Computed values

crystal & system & method & remark & result \\
\hline
fragmentation of surface-bound Zn(C$_{2}$H$_{5}$)$_{2}$ into surface-bound Zn(C$_{2}$H$_{5}$) and C$_{2}$H$_{5}$ on the (111) face of iridium initially covered by 4.8 C$_{2}$H$_{5}$/nm² & surface cell area 1.03 nm² & optB88-vdW//rev-vdW-DF2 & the same calculation in rev-vdW-DF2 missed its lab check on clean surfaces' barriers & E$_{TS}$ relative to the gas-phase reactant -0.66 eV; coverage-induced shift of the transition-state energy from its clean-surface value, both relative to the gas phase 1.14 eV \\
reaction Ru(cymene)(chd)* → Ru(cyclo[C(CH(CH2)(CH3))CHCHC(CH3)CHCH])(chd)* + H* on Ru(10-15) precovered with 0.6 cymene per nm² & 1.69 nm² cell, chd: 1,3-cyclohexadiene, cymene: p-cymene & r2SCAN+rVV10//rev-vdW-DF2 & the same calculation in rev-vdW-DF2 missed its lab check on clean surfaces' barriers; the search may have missed a lower arrangement of the layer & E$_{TS}$ relative to the gas-phase reactant -5.21 eV; coverage-induced shift of the transition-state energy from its clean-surface value, both relative to the gas phase 0.53 eV \\
chd(ads) → cyclo[CH$_{2}$CHCHCHCHCH](ads) + H(ads) on PF$_{3}$-precovered Mo(110) (3.6 PF$_{3}$ per nm²) & 1.12 nm² cell, chd: 1,3-cyclohexadiene & optB88-vdW//rev-vdW-DF2 & the same calculation in rev-vdW-DF2 missed its lab check on clean surfaces' barriers; any barrier to entering the layer is left out & E$_{TS}$ relative to the gas-phase reactant -2.35 eV \\
H$_{2}$O$_{2}$(ads) → OOH(ads) + H(ads) on Rh(111) at a CO precoverage of 9.9 nm⁻² & surface cell area 1.01 nm² & RPBE//rev-vdW-DF2 & - & E$_{TS}$ relative to the gas-phase reactant 1.56 eV \\
reaction Al(CH3CH(CH2)CH3)2(iPr-amd)* → Al(CH3CH(CH2)CH3)2* + iPr-amd* on Al/Cu-terminated θ-CuAl2(101) & iPr-amd: N,N'-diisopropylacetamidinate & RPBE//rev-vdW-DF2 & the surface itself rearranges & E$_{TS}$ relative to the gas-phase reactant 1.56 eV \\
decomposition of Si$_{2}$H$_{6}$* to SiH$_{3}$SiH$_{2}$* + H* on Ru/Si-terminated RuSi(110) in the CsCl structure type, preloaded with 13.4 O/nm² & surface cell area 0.97 nm² & r2SCAN+rVV10//rev-vdW-DF2 & the same calculation in rev-vdW-DF2 missed its lab check on clean surfaces' barriers; the layer has a lower arrangement that the search missed; the saddle has no imaginary mode on a rigid slab; the surface itself rearranges; may include a further rebuilding of the surface; any barrier to entering the layer is left out; DFT didn't follow the whole path & E$_{TS}$ relative to the gas-phase reactant -0.32 eV \\
the reaction CoCp(CO)2* → Co(CO)2* + (Cp)* on Co/Si-terminated CoSi(100) precovered with 1.9 (Cp) per nm² & 1.56 nm² cell & r2SCAN+rVV10//rev-vdW-DF2 & the same calculation in rev-vdW-DF2 missed its lab check on clean surfaces' barriers; the barrier may be far too high, as the path may not begin at the reactant's lowest pose; the energy of spin polarization is rev-vdW-DF2's; the slab's lower magnetic state isn't used & E$_{TS}$ relative to the gas-phase reactant -1.41 eV \\
dissociation of adsorbed Ni(CH$_{2}$CHCH$_{2}$)$_{2}$ into adsorbed Ni(CH$_{2}$CHCH$_{2}$)(CH$_{2}$CHCH) and adsorbed H on Ni-terminated δ-Ni$_{2}$Si(100), axes ordered b < a < c, at a N(CH$_{3}$)$_{2}$ precoverage of 2.9 nm⁻² & surface cell area 1.05 nm² & optB88-vdW//rev-vdW-DF2 & the same calculation in rev-vdW-DF2 missed its lab check on clean surfaces' barriers; the layer rearranges into a higher form than its reference, and a lower one may exist & E$_{TS}$ relative to the gas-phase reactant -0.47 eV \\
reaction CO* → C* + O* on Al/Co-terminated CoAl(110) precovered with 6.6 O per nm² & surface cell area 0.91 nm² & RPBE//rev-vdW-DF2 & any barrier to entering the layer is left out & E$_{TS}$ relative to the gas-phase reactant 0.04 eV \\
splitting of adsorbed WOCl$_{4}$ into adsorbed WOCl$_{3}$ and one Cl adatom on the Si-terminated (112) face of tetragonal WSi$_{2}$ precovered with chlorine at an areal density of 6.4 atoms/nm² & surface cell area 1.24 nm² & rev-vdW-DF2 & this method missed its lab check on clean surfaces' barriers; the layer has a lower arrangement that the search missed; the surface itself rearranges; may include a further rebuilding of the surface; any barrier to entering the layer is left out; only an estimate, as no saddle converged & E$_{TS}$ relative to the gas-phase reactant 0.20 eV \\
reaction Al(CH3)3* → Al(CH3)2* + CH3* on Al-terminated RuAl(100) precovered with 2.5 (EtCp) per nm² & surface cell area 1.61 nm² & rev-vdW-DF2 & this method missed its lab check on clean surfaces' barriers; the barrier may be far too high, as the path may not begin at the reactant's lowest pose; the saddle has no imaginary mode on a rigid slab; the layer rearranges into a higher form than its reference, and a lower one may exist; the search may have missed a lower arrangement of the layer; any barrier to entering the layer is left out & E$_{TS}$ relative to the gas-phase reactant 0.13 eV \\
surface reaction HCN* → CH* + N* over Si-terminated NbSi$_{2}$(10$\bar{1}$2) with a preadsorbed N density of 2.0 per nm² & surface cell area 1.53 nm² & optB88-vdW//rev-vdW-DF2 & the same calculation in rev-vdW-DF2 missed its lab check on clean surfaces' barriers; the surface itself rearranges; the search may have missed a lower arrangement of the layer; any barrier to entering the layer is left out & E$_{TS}$ relative to the gas-phase reactant -1.09 eV \\
H loss from adsorbed SiH$_{3}$Cl to give SiH$_{2}$Cl* and H* on the Ni/Si termination of NiSi(111) after preadsorption of 8.6 CO/nm² & surface cell area 1.16 nm² & RPBE//rev-vdW-DF2 & the surface itself rearranges & E$_{TS}$ relative to the gas-phase reactant 1.76 eV \\
SiH$_{3}$N(CH$_{3}$)$_{2}$(ads) → N(CH$_{3}$)$_{2}$(ads) + SiH$_{3}$(ads) on Si-terminated MoSi$_{2}$(112) (tetragonal phase) precovered with 14.5×10¹⁴ F atoms/cm² & surface cell area 1.24 nm² & optB88-vdW//rev-vdW-DF2 & the same calculation in rev-vdW-DF2 missed its lab check on clean surfaces' barriers; the layer has a lower arrangement that the search missed; the barrier may be too high, as the path starts above the reactants' lowest state; the surface itself rearranges; the layer rearranges into a higher form than its reference, and a lower one may exist; may include a further rebuilding of the surface & E$_{TS}$ relative to the gas-phase reactant 1.91 eV; coverage-induced shift of the transition-state energy from its clean-surface value, both relative to the gas phase 2.75 eV \\
dissociation of NiCl$_{2}$* into NiCl* and Cl* on the Si-terminated NiSi$_{2}$(111) surface precovered with 15.6 Si atoms/nm² & surface cell area 1.15 nm² & optB88-vdW//rev-vdW-DF2 & the same calculation in rev-vdW-DF2 missed its lab check on clean surfaces' barriers & E$_{TS}$ relative to the gas-phase reactant -3.05 eV; coverage-induced shift of the transition-state energy from its clean-surface value, both relative to the gas phase 0.04 eV \\
the reaction Co(CO)3(NO)* → Co(CO)2(NO)* + CO* on Co/Si-terminated CoSi2(110) & - & rev-vdW-DF2 & this method missed its lab check; the barrier may be far too high, as the path may not begin at the reactant's lowest pose; it probably has a faster way to split; the saddle is mainly another motion than the bond's breaking & E$_{TS}$ relative to the gas-phase reactant -1.82 eV \\